Relaxed structures from a DFT study of anatase TiO2 with 4 P for Ti and 1 Ti vacancy in 12 formula units; lowest arrangement found, stress-free

They can include metastable forms, forms that only their symmetry keeps from distorting, and reference structures, such as a clean host or a free molecule. Many lattices were held, and may come from another functional. Learned potentials proposed many of the starting structures, and made any amorphous part.

A crystal, started in the anatase structure (24 O, 4 P and 7 Ti atoms), loosely relaxed in PBEsol with the lattice free:
35
Lattice="9.0855 -0.0411 0.2105 2.3679 5.0753 4.7027 2.4384 -5.0689 4.6724" pbc="T T T"
P 4.902 -0.241 0.522
O 5.219 -0.605 2.091
O 8.94 -0.493 2.587
O 2.924 -1.641 2.707
Ti 8.832 1.394 2.686
P 4.445 -1.832 2.754
P 8.771 -1.847 3.266
O 7.156 1.456 3.304
O 7.371 -2.007 3.847
O 9.881 1.582 4.074
Ti 2.616 2.085 4.052
O 4.697 -1.878 4.277
O 9.796 -1.897 4.446
O 4.478 1.748 4.417
Ti 2.473 -1.615 4.676
O 6.425 3.67 4.713
Ti 6.172 1.709 4.786
O 11.401 3.775 4.894
O 2.577 0.156 5.003
O 6.525 -4.039 5.247
O 11.585 -3.827 5.291
Ti 6.393 -2.123 5.548
O 6.482 -0.073 5.541
O 7.249 2.021 6.625
O 7.77 -1.842 6.652
O 11.467 -1.781 6.76
O 5.268 -2.577 7.013
Ti 7.716 -0.062 6.977
O 9.504 0.256 7.022
O 11.444 2.092 6.976
Ti 11.308 0.141 7.177
O 4.163 0.364 7.522
O 6.554 0.134 8.406
P 5.039 0.13 8.743
O 11.041 -0.083 9.17

A crystal, started in the anatase structure (24 O, 4 P and 7 Ti atoms), loosely relaxed in PBEsol with the lattice free:
35
Lattice="8.2436 -0.0121 -0.0685 2.0081 5.1973 5.2713 2.0279 -4.8853 4.8914" pbc="T T T"
Ti 0.298 0.111 0.127
O 4.338 -0.329 1.811
O 8.161 -0.083 1.906
O 6.188 -1.989 2.221
O 3.824 -2.671 2.669
P 4.783 -1.475 2.71
O 1.908 1.585 2.779
Ti 8.25 1.754 2.852
O 9.207 -2.093 3.278
O 6.346 1.532 3.32
O 4.99 -0.966 4.147
Ti 2.238 1.451 4.486
O 8.618 1.598 4.575
O 4.128 1.687 4.583
P 9.483 -1.63 4.723
P 5.651 1.852 4.661
O 2.225 -0.451 4.779
O 5.993 3.28 5.079
O 6.171 -3.102 5.182
O 10.097 -2.868 5.443
O 8.153 -1.212 5.373
Ti 6.269 -1.352 5.523
O 2.139 3.378 5.469
O 6.154 0.839 5.765
O 10.231 1.238 6.997
O 5.84 -1.161 7.22
Ti 9.966 3.207 7.173
O 10.337 -1.211 7.537
Ti 6.119 0.598 7.784
P 10.646 0.19 8.05
O 7.803 0.482 8.172
O 3.951 0.41 8.368
O 10.091 0.396 9.486
O 6.051 0.467 9.908
Ti 8.116 0.335 10.056

A crystal, started in the anatase structure (24 O, 4 P and 7 Ti atoms), relaxed in PBEsol with the lattice free:
35
Lattice="7.5619 -0.0648 -0.2069 1.7284 5.3804 5.2605 1.8125 -5.197 5.0094" pbc="T T T"
P 3.186 0.424 0.508
O 3.776 -0.868 1.079
O 2.432 1.222 1.603
Ti 7.661 -1.635 2.467
Ti 3.816 -1.813 2.742
O 7.364 0.274 2.657
O 5.736 -1.825 2.963
P 7.6 1.724 2.981
Ti 3.089 2.359 3.032
O 4.446 0.724 3.147
O 1.964 -1.426 3.197
O 1.397 2.017 3.878
O 6.488 2.081 4.104
P 5.114 1.322 4.394
O 7.657 -1.628 4.579
O 3.892 -1.879 4.679
O 4.113 2.44 4.741
O 1.83 -3.669 4.827
O 6.094 -3.862 4.92
Ti 5.902 -1.984 4.907
Ti 1.98 -1.892 5.166
O 5.438 0.221 5.429
O 9.362 4.074 5.925
O 9.676 -0.189 5.971
O 6.001 -1.908 6.803
O 9.202 -2.511 6.85
O 7.583 0.268 7.308
P 9.132 0.397 7.275
Ti 5.776 0.106 7.436
O 9.503 1.884 7.387
O 5.282 1.853 7.502
O 4.363 -0.944 8.133
O 9.603 -0.291 8.577
O 5.758 0.24 9.624
Ti 3.673 -0.031 9.718

A crystal, started in the anatase structure (24 O, 4 P and 7 Ti atoms), relaxed in r2SCAN+rVV10 with the lattice free:
35
Lattice="7.5235 -0.0656 -0.1908 1.7288 5.3333 5.2243 1.8144 -5.1733 4.9968" pbc="T T T"
P 3.194 0.398 0.488
O 3.79 -0.886 1.044
O 2.43 1.183 1.576
Ti 7.645 -1.614 2.464
O 7.288 0.29 2.609
Ti 3.819 -1.793 2.732
O 5.733 -1.845 2.961
P 7.532 1.718 2.978
Ti 3.058 2.319 3.022
O 1.981 -1.368 3.193
O 4.417 0.676 3.157
O 1.361 1.979 3.86
O 6.426 2.052 4.101
P 5.07 1.283 4.397
O 7.636 -1.58 4.579
O 3.897 -1.891 4.678
O 4.062 2.381 4.743
O 1.825 -3.651 4.823
O 6.098 -3.861 4.908
Ti 5.897 -1.984 4.915
Ti 1.99 -1.869 5.16
O 5.413 0.19 5.417
O 9.33 3.996 5.879
O 2.162 -0.114 6.156
O 6.022 -1.929 6.816
O 9.145 -2.479 6.858
O 7.574 0.317 7.234
P 9.116 0.398 7.254
Ti 5.771 0.093 7.424
O 9.539 1.858 7.391
O 5.243 1.827 7.469
O 4.327 -0.96 8.077
O 9.527 -0.316 8.555
O 5.771 0.199 9.561
Ti 3.645 -0.055 9.665

A crystal, started in the anatase structure (24 O, 4 P and 7 Ti atoms), relaxed in LDA with the lattice free:
35
Lattice="7.4934 -0.0611 -0.1892 1.7247 5.2837 5.1837 1.8048 -5.1404 4.9751" pbc="T T T"
P 3.169 0.405 0.477
O 3.757 -0.881 1.038
O 2.407 1.188 1.569
Ti 7.626 -1.607 2.471
O 7.272 0.276 2.604
Ti 3.819 -1.763 2.72
O 5.714 -1.808 2.947
P 7.502 1.715 2.95
Ti 3.041 2.304 2.997
O 4.376 0.648 3.129
O 1.979 -1.376 3.176
O 1.36 1.985 3.834
O 6.388 2.046 4.063
P 5.041 1.265 4.363
O 7.613 -1.58 4.554
O 3.885 -1.873 4.652
O 4.033 2.367 4.703
O 1.833 -3.635 4.796
O 6.059 -3.821 4.867
Ti 5.869 -1.952 4.881
Ti 1.991 -1.859 5.117
O 5.398 0.174 5.386
O 9.338 3.958 5.854
O 2.152 -0.133 6.115
O 9.101 -2.458 6.799
O 5.985 -1.92 6.769
O 7.537 0.259 7.22
P 9.078 0.362 7.228
Ti 5.741 0.076 7.38
O 5.257 1.816 7.41
O 9.478 1.83 7.369
O 4.304 -0.967 8.023
O 9.507 -0.347 8.526
O 5.73 0.184 9.486
Ti 3.649 -0.083 9.615
